Formula; Space group; Case; Method; Result; expt.
BeMnTi2(100) surface; Fm-3m, no. 225; spin polarization neglected; r²SCAN; surface energy 2.78 J/m2; -
popovite (Cu5O10As2); -; -; r2SCAN+U; energy of formation -1.08 eV/atom; -
LuPt; Pnma; -; r²SCAN; bulk modulus 121 GPa; -
Nb3Te; Pm-3n; -; r²SCAN; computed band gap 0.00 eV; band gap = 0 eV (A15, a metal, no gap)
YWB4; Pbam; -; Boltzmann equation in the hybrid HSE06; "share of the lattice thermal conductivity that is tunnelling between modes at 300 K by the Boltzmann equation in HSE06 0.46 %; ratio of the best direction's lattice thermal conductivity to the worst's at 300 K by the Boltzmann equation in HSE06 1.59; lattice thermal conductivity in HSE06 at 300 K in the worst direction 38.7 W/(m K); mean width of the phonons, as a share of their frequency, at 300 K by the Boltzmann equation in HSE06 0.34 %; mean lattice thermal conductivity at 300 K by the Boltzmann equation in HSE06 47.68 W/(m K)"; -
CdZn4Se5; I-4; bands: hse06, direction: fastest, kelvin: 300, field: 100, length: 50; ensemble Monte Carlo (on r2SCAN's valleys corrected by HSE06); "maximum drift velocity of electrons 1.84 10⁷ cm/s; field at which electrons reach 90% of their maximum velocity 21 kV/cm; field at the electrons' peak velocity 27 kV/cm; fall of the electrons' velocity between the field of its maximum and twice that field 36 %; drift velocity of electrons at 100 kV/cm 0.81 10⁷ cm/s; mean energy of electrons at 100 kV/cm 1.300 eV"; -
Cd3ZnSe4; I-42m; -; r2SCAN+rVV10; bulk modulus 57 GPa; -
NiPdSn2; Pmc21; -; linear response in r2SCAN; electron-phonon coupling λ in r2SCAN 0.26; -
Pb3CaSe4; Pm-3m, no. 221; -; HSE06; "computed least direct gap 0.72 eV; computed band gap with spin-orbit coupling 0.14 eV"; -
TiTlRbO3; Cmcm, no. 63; -; r2SCAN+rVV10; "shear modulus 15 GPa; Young's modulus 41 GPa"; -
L12 FeNi3; Pm-3m; j: 0.4, double counting: fixed, bands: r2scan, kelvin: 600; r2SCAN+DMFT at 600 K with J = 0.4 eV and a fixed double counting, paramagnetic, with an assumed rate for phonons; paramagnet's resistivity at 600 K by DMFT 37 μΩ cm; -
Ti5GaFe6O18; P1, no. 1; -; r2SCAN+U; "shear modulus 70 GPa; Young's modulus 188 GPa"; -
IrNa4O4; I4/m, no. 87; temperature: 300; HSE06; "share of the heat-carrying phonons' scattering that is by four-phonon collisions at 300 K by the Boltzmann equation in HSE06 17.8 %; free path beyond which half of the heat is carried at 300 K by the Boltzmann equation in HSE06 16.1 nm"; -
VMg6O8; I4/mmm, no. 139; -; r2SCAN+U; volume 9.9 Å³/atom; -
Zn2AgCu; P4/mmm, no. 123; -; r²SCAN; bulk modulus 120 GPa; -
HgAg2GeTe2Se2; C2, no. 5; -; G0W0 from r2SCAN; "complexity factor of the holes by G0W0 1.1; hole mass by G0W0, in the lightest direction 0.23 mₑ; hole mass by G0W0, in the heaviest direction 0.99 mₑ; assured complexity factor of the holes by G0W0 1.1; assured density-of-states mass of the holes by G0W0 0.43 mₑ"; -